Simulation summary

## Zn$_{4}$SiGe$_{3}$O$_{12}$ (space group No. 2)
DFT-PBEsol results
longitudinal acoustic velocity (polycrystalline average): 7.712 km s⁻¹
speed of sound (shear waves, polycrystal): 4.235 km s⁻¹
Debye temperature from elastic wave velocities: 673.4 K

## Zr3VTe8 (space group R-3m), sheet, 1 layer
HISS results
remark: doubtful
work function: 5.7 eV

## Mg2Ir2Al (space group Immm), (010) surface, 11.1 Å film
WC results
theoretical bandgap: 0.0 eV

## tetragonal YNbO4 (space group I41/a), (001) surface, 5.4 Å film
hybrid DFT (HSE06) results
average nearest-neighbor distance ⟨d$_{NN}$⟩: 1.906 Å
slab thickness d between the centres of the outermost atoms: 4.549 Å
minimum atomic pair distance r$_{min}$: 1.818 Å

## NiRhAl$_{4}$ (space group No. 123)
MACE-MPA-0 (machine-learned potential) results
Debye temperature from elastic wave velocities: 402.0 K

## Ta$_{2}$Si (space group No. 140), In replacing Si, substituted fraction x = 1/8
DFT-PBEsol results
substitutional energy: 3.3 eV

## MnCo$_{4}$Pd(110) surface (space group No. 10), 8.9 Å thick layer
DFT (r2SCAN) results
work function: 4.3 eV

## Y$_{2}$PdGa (space group No. 225)
DFT-PBEsol results
remark: without LO-TO splitting
highest Γ-point phonon frequency: 160 cm^-1

## Hf$_{4}$CN$_{3}$ (space group No. 123), neutral N vacancy (site 1 of 2), 32 atoms per supercell, pure elements as reference
DFT-PBEsol results
defect formation energy: 3.4 eV

## Ag$_{2}$SiTe$_{3}$(010) surface (space group No. 36), 7.6 Å thick layer
hybrid DFT (HSE06) results
ionization potential (IP): 5.7 eV

## H4MnO2Cl2 (space group C2/m)
hybrid DFT (HSE06) results
remark: not the ground state
theoretical bandgap: 4.9 eV

## CuCoNiS4 (space group Imma), neutral Cu vacancy, 28-atom cell
optB88-vdW results
density of states N(E) averaged over approximately E$_{F}$ ± 0.4 eV: 0.476 states/eV per atom

## Mo4ReS5Se5 (space group P1, No. 1), chlorine substituting for selenium (site 4 of 5), substitution level 1/10
r2SCAN+D3(BJ) results
remark: doubtful: the cells may differ in a second way, such as a distortion that only some of them made, so their differences needn't come from the stated change
density of states N(E) averaged over approximately E$_{F}$ ± 0.4 eV: 0.296 states/eV per atom
spin polarisation of the electronic states near the Fermi level: -0.43 %
M$_{tot}$ per cell: 1.149 Bohr magnetons
maximum atom-resolved spin moment: 0.581 Bohr magnetons

## Hf2SnS5Se, sheet
hybrid DFT (HSE06) results
ionization potential (IP): 6.9 eV

## SrGa2Al6 (space group P4/mmm), Ge substituting for Al (site 2 of 3), 1 in 24
r2SCAN+rVV10 results
remark: doubtful
substitutional energy: 0.5 eV

## Sc$_{2}$Al$_{3}$Ge$_{2}$(100) surface (space group No. 12), 14.4 Å thick layer
DFT (LDA) results
work function: 4.1 eV

## ZrAu$_{3}$Al$_{2}$ (space group No. 194), Pt replacing Au (11-fold site), substituted fraction x = 1/18
DFT (r2SCAN) results
substitutional energy: -1.3 eV

## Hf4Pd4Te15Cl (space group P3m1)
r2SCAN+rVV10+SOC results
density of states N(E) averaged over approximately E$_{F}$ ± 0.4 eV: 0.371 states/eV per atom

## Mg$_{5}$VO$_{6}$ (space group No. 12), F replacing O (site 2 of 2), substituted fraction x = 1/18
DFT (r2SCAN) results
M$_{tot}$ per cell: 10 Bohr magnetons
maximum atom-resolved spin moment: 2.619 Bohr magnetons

## Li$_{4}$CuNBr$_{2}$ (space group No. 71), Te replacing Br, substituted fraction x = 1/10
r2SCAN+D3(BJ) results
substitutional energy: 1.7 eV

## ScFeAl$_{2}$ (space group No. 123)
r2SCAN+rVV10 results
enthalpy of formation: -0.3 eV/atom

## Mg$_{4}$Sn$_{3}$ (space group No. 71)
DFT (r2SCAN) results
V/N: 23 Å^3/atom

## HfTiMo$_{2}$N$_{4}$ (space group No. 12)
DFT (r2SCAN) results
enthalpy of formation: -1.0 eV/atom

## Cr$_{2}$NbMoN$_{4}$ (space group No. 156), neutral Cr vacancy (site 2 of 2), 32-atom host supercell
hybrid DFT (HSE06) results
remark: doubtful
maximum atom-resolved spin moment: 2.786 Bohr magnetons

## RuNi$_{3}$Pt$_{2}$ (space group No. 38)
SevenNet-0 (machine-learned potential) results
enthalpy of formation: 0.0 eV/atom

## Ag$_{3}$TaSSe$_{3}$ (space group No. 160)
DFT (r2SCAN) results
V/N: 30 Å^3/atom

## Pb$_{2}$SnSeTe$_{2}$ (space group No. 156), neutral native Te interstitial, 24 atoms per supercell, pure elements as reference
WC results
remark: doubtful: it includes the strain energy of another functional's geometry
defect formation energy: 2.0 eV

## Y$_{3}$Sc$_{3}$RhPbSi (space group No. 174)
DFT (LDA) results
remark: doubtful: it includes the strain energy of another functional's geometry
enthalpy of formation: -0.6 eV/atom

## MgPbSnS$_{3}$ (space group No. 156), neutral Mg vacancy, 24 atoms per supercell, pure elements as reference
PET-OMat-S (machine-learned potential) results
defect formation energy: 2.6 eV

## chalcopyrite CdSiP$_{2}$, Au replacing Cd, substituted fraction x = 1/10
hybrid DFT (HSE06) results
substitutional energy: 1.3 eV

## ScAgGa (space group No. 71)
DFT-PBEsol results
remark: without LO-TO splitting
highest Γ-point phonon frequency: 253 cm^-1

## Y2Pd2Al (space group P4/mbm), (100) surface, 11.1 Å film
DFT (r2SCAN) results
surface formation energy: 1.4 J/m2